bare monoclinic-phase HfO2 (001) substrate, surface Hf atom (bonded to 5 O and H, and to C of the adsorbate; 0.8 Å below the adsorbate-free surface's top heavy atom) beside intact adsorbed GaEt3, surface coverage 0.95 nm⁻²; HSE06 ΔSCF on r²SCAN+rVV10 geometries (remark: its lab check passed, but had no case like this; the surface is metastable, as it has a lower form; its calibration, in a metal, may not carry over; less sure for a transition metal in a compound); Hf 4f7/2 binding energy (referenced to the vacuum level of the adsorbate-free surface, calibrated to one measured line): 22.18 eV
interstitially incorporated Zr in amorphous TiB2, initially placed in the largest voids and relaxed, averaged over sites; RPBE on r²SCAN geometries (remark: the same calculation in r2SCAN missed its lab check; a learned potential made the glass; an estimate, as the glass settled further at some sites; single hops understate the barrier to diffusion); E_sol at the saddle point of the easiest hop, referenced to bulk Zr: 2.50 eV
clean Ag(111), ordered monolayer of the phosphonic acid C6H6F9O3P (R-PO(OH)2 → RPO3H* + ½ H2, R = 1H,1H,2H,2H-perfluorohexyl); r²SCAN+rVV10 on rev-vdW-DF2 geometries (remark: not checked against measurements; a small difference, which magnifies errors); differential reaction energy per molecule from 2.32 to 2.78 molecules/nm² (negative = favorable): -1.8 eV; differential reaction energy per molecule from 2.78 to 3.47 molecules/nm² (negative = favorable): -2.0 eV
iridium dioxide (space group P4_2/mnm), C trapped at a vacancy of Ir, C adjacent to 3 O; r2SCAN; nearest C–O separation: 1.31 Å; C–vacancy distance (vacancy on the nearest ideal Ir site): 1.07 Å
cubic yttrium(III) oxide, yttrium vacancy paired with calcium on the yttrium site, in the energetically most favorable arrangement on its migration route; r2SCAN (remark: the pair may not be bound; a rival form or path lies close; an unsure charge correction; not checked against measurements); relaxation volume for q = -4, EF at the VBM: 18.9 Å^3; charge-state -4 relaxation volume, Fermi level pinned to the conduction band edge: 1.4 Å^3
titanium disilicide (space group Cmcm), beryllium on the silicon site, lowest-energy inequivalent site; r2SCAN (remark: not checked against measurements); Be impurity formation energy, referenced to bulk Be and bulk Si: -0.13 eV
theta-aluminium oxide, interstitial iron (Fe_i) diffusion, path: the lowest for long-range travel along one line, charge +1; r2SCAN (remark: not checked against measurements); diffusion barrier: 0.25 eV; migration volume ΔVm = ∂Em/∂P: 0.2 Å^3
Ir(cyclo[C(CH2CH2)CHCHCHCH]) adsorbed on Ir(100); rev-vdW-DF2 (remark: an adsorbate's ring lies on the surface, and has nearly left its metal); net adsorbate charge (Bader partitioning of the electron density): -0.21 e; Δφ on adsorption at 1.19 nm² per adsorbate: -1.22 eV; ω_max of the adsorbate (harmonic): 3090 cm^-1
one C atom filling a single Al vacancy in the top atomic layer of the Al-terminated (100) facet of NiAl, carbon relaxes away from the ideal site; rev-vdW-DF2 (remark: this method missed its lab check on pure metals; the clean slab may be magnetic); ΔE for host + CH4(g) → host with C in place of one Al + 2 H2(g) + Al(s): 2.68 eV
La- and Ta-codoped o-ZrO2 (Pca2₁), La at 6.25% and Ta at 6.25% of the cation sublattice, in-plane lattice fixed to the polar phase's (001) plane at -2% biaxial strain, most stable orientation of this phase, one Zr28La2Ta2O64 special quasirandom structure; r²SCAN+rVV10; effective coordination of O atoms: 3.3; mean bond length around O: 2.141 Å
Al(CH3)2ClF(ads) → Al(CH3)ClF(ads) + CH3(ads) on Al-terminated ZrAl3-type ZrAl3(110); rev-vdW-DF2 (remark: this method puts whole depositions too far uphill); surface reaction energy ΔE, each adsorbate in its own cell: -0.20 eV
a-InZnO (In:Zn = 5:1), O atom (bonded to 3 In; 2.96 Å from the defect) at interstitial H (charge -1; as H on metal; nearest metals In at 1.8 Å, In at 2.1 Å, In at 2.8 Å, In at 3.1 Å and In at 3.2 Å); r2SCAN (remark: not checked against measurements; a learned potential made the glass; usually not the lowest form at this charge; without the cell's charged background, about 0.2 eV higher per unit of positive charge; with the core hole its sign may differ); O 1s binding energy shift without final-state effects, relative to the O average in the defect-free film: -0.56 eV; initial-state O 1s core-level shift (CLS) from the same atom's binding energy in the pristine structure: -0.04 eV